Calculated properties

| formula | symmetry | method | shear modulus [GPa] | Young's modulus E [GPa] | Poisson's ratio ν | mass density [g/cm^3] | K [GPa] | universal anisotropy index A^U |
|---|---|---|---|---|---|---|---|---|
| LaTa2Al4 | I4/mmm | r2SCAN | 72.9 | 181 | 0.24 | 7.49 | 117 | 0.23 |
| SScSe | C2/m, no. 12 | r2SCAN | 27.6 | 69.1 | 0.25 | 3.80 | 39.7 | 2.5 |
| Ca2CuGaIr | Imm2, no. 44 | r2SCAN | 33.9 | 88.1 | 0.30 | 6.59 | 71.7 | 0.39 |
| Sb2ScZr | R-3m, no. 166 | r²SCAN+rVV10 | 44.7 | 114 | 0.28 | 6.35 | 85.4 | 2.1 |
| MoO12Y6 | R-3, no. 148 | r2SCAN | 71.3 | 185 | 0.30 | 5.33 | 155 | 0.21 |
| AlCo2Ge2 | P-3m1, no. 164 | r2SCAN | 74.4 | 192 | 0.29 | 7.28 | 148 | 0.40 |
| Co4Ge6In | I-42m, no. 121 | r2SCAN | 69.0 | 178 | 0.29 | 7.97 | 139 | 0.48 |
| C4H14Br2N2 | P21/c, no. 14 | r²SCAN+rVV10 | 5.7 | 15.3 | 0.34 | 1.91 | 15.4 | 0.68 |
| Ca3Zn2Ge2 | C2/m | r2SCAN | 31.4 | 77.2 | 0.23 | 4.04 | 45.0 | 0.78 |
| Al2Cu5Sc | P4/mmm, no. 123 | r2SCAN | 57.0 | 149 | 0.30 | 6.40 | 127 | 2.2 |
| CsFe2O16P5 | Pc, no. 7 | r²SCAN+U | 34.7 | 84.9 | 0.22 | 3.20 | 49.7 | 0.27 |
| CuFeGa2Ir4 | P4/mmm, no. 123 | r2SCAN | 100 | 266 | 0.33 | 15.8 | 255 | 0.61 |
| GeNiZr4 | I422, no. 97 | r2SCAN | 34.2 | 93.8 | 0.37 | 7.13 | 120 | 1.2 |
| NTiZr | Pmmn, no. 59 | r2SCAN | 93.2 | 235 | 0.26 | 5.86 | 155 | 0.37 |
| Mn6Si5 | Ibam, no. 72 | r2SCAN | 93.8 | 235 | 0.25 | 5.76 | 157 | 0.41 |
| CNb6P2 | C2/m, no. 12 | r2SCAN | 110 | 283 | 0.28 | 7.67 | 215 | 0.62 |